DFT-r2SCAN run on AlAsO4 [P3121] finished: density ρ = 3.34 g cm⁻³, energy relative to competing phases = -91 meV/atom, atomization energy per atom = 5.15 eV/atom [observed: density = 3.32 g/cm³ (alarsite)]
DFT-r2SCAN run on ZnGa2SiN4 [Pmn2_1] finished: CBM effective mass = 0.27 m_0
PBEsol, for one domain at 0 K run on Li2BeH4 (lithium tetrahydridoberyllate) [Pna2_1] finished: abs(d33) = 31.6 pC/N
DFT-r2SCAN run on SrPtP [P2_13] finished: total magnetic moment per atom = 0.00 μB per atom
DFT-r2SCAN run on ScMoC2 [Cmcm] finished: E_f = -0.50 eV/atom
DFT-r2SCAN run on Na3VO4 [C2] finished: E_f = -2.30 eV/atom [observed: Na3VO4 (phase not stated): formation enthalpy = -420 kcal/mol (298 K)]
DFT-r2SCAN run on Hf3Ge2 [P4/mbm] finished: average volume per atom = 18.8 Å³/atom
DFT-r2SCAN run on NaCaAu2P2 [P-3m1] finished: density ρ = 6.84 g cm⁻³, energy relative to competing phases = 8 meV/atom, atomization energy per atom = 3.52 eV/atom, Fermi-level density of states = 0.16 per eV per atom
DFT-r2SCAN run on Li7TiSi [P3m1] finished: E_f = -0.04 eV/atom
PET-MAD, harmonic (on a structure that the potential relaxed and DFT didn't) run on SrAgIn3 [I4mm], element: Sr finished: wavenumber of the lowest-lying q = 0 optical phonon computed with an ML potential (negative for an unstable mode) = 54 cm^-1, MLIP highest zone-center phonon frequency without the non-analytical correction = 173 cm^-1, lowest cell-doubling zone-boundary phonon frequency (MLIP, imaginary modes shown as negative) = 35 cm^-1, frequency of the most unstable phonon mode with a machine-learned interatomic potential (negative, or 0 if all modes are stable) = 0 cm^-1, highest phonon wavenumber calculated with a machine-learning force field = 180 cm^-1, first moment of the normalised phonon DOS from a machine-learned potential = 94 cm^-1
DFT-r2SCAN run on Cs2BiReO6 [Fm-3m] finished: density ρ = 7.87 g cm⁻³, energy relative to competing phases = 142 meV/atom, atomization energy per atom = 4.51 eV/atom
an optimally tuned hybrid (PBE-based, with a spin-orbit correction) run on Ga2Se3 [C2221] finished: theoretical Eg^dir − Eg (optimally tuned hybrid) = 0.00 eV
a calculation of effective masses (r²SCAN on HSE06's structure, without spin-orbit coupling) run on double perovskite Ba2YSbO6 finished: smallest principal effective mass of holes = 2.18 m_0, maximum eigenvalue of the hole effective-mass tensor = 2.18 m_0, splitting between the top two valence bands at the VBM = 0.00 eV, minimum CB to CB+1 separation ΔE_min around the CBM = 0.38 eV, smallest energy separation to the next band among states near the valence band maximum = 0.00 eV
DFT-r2SCAN run on PrPdZn4 [P-6m2] (remark: 4f moments left out) finished: total magnetic moment per atom = 0.00 μB per atom
DFT-r2SCAN run on AuSb7Te [P3m1] finished: density ρ = 7.43 g cm⁻³, atomization energy per atom = 2.61 eV/atom, Fermi-level density of states = 0.398 per eV per atom
DFT-HSE06 run on monoclinic lithium hexachloroindate finished: theoretical band gap = 4.91 eV
DFT-HSE06 run on cubic perovskite barium metasilicate finished: total magnetic moment per atom = 0.00 μB per atom
DFT-r2SCAN run on WCrCo2B2 [Pmn21] finished: average volume per atom = 9.7 Å³/atom
r²SCAN+rVV10 run on RaHgO2 [R-3m] finished: theoretical Eg^dir = 2.91 eV
r²SCAN+rVV10 run on Hg2WO4 (mercury(I) tungstate) [C2/c] finished: E_f = -1.50 eV/atom [observed: Hg2WO4 (phase not stated): formation enthalpy = -958 kJ/mol (298 K)]
r²SCAN+rVV10 run on ScInPb6 [Fm-3m] finished: total magnetic moment per atom = 0.00 μB per atom
r²SCAN+rVV10 run on ZrNb2AsTe3 [P2_1/m] finished: density ρ = 6.79 g cm⁻³, energy relative to competing phases = 42 meV/atom, atomization energy per atom = 5.10 eV/atom, Fermi-level density of states = 0.50 per eV per atom
DFT-r2SCAN run on SmZr2F11 [Ibam] finished: E_f = -4.16 eV/atom
DFT-r2SCAN run on TiRe2B [Cmcm] finished: E_f = -0.51 eV/atom